r2SCAN+rVV10 gives C6H18ClN3O7S in P31c a rate of change of the band gap with pressure of 97.1 meV/GPa, a calculated volume deformation potential of the band gap aV of -3.02 eV, a calculated volume deformation potential of the minimum direct band gap of -2.56 eV and a bulk modulus of elasticity of 31.1 GPa.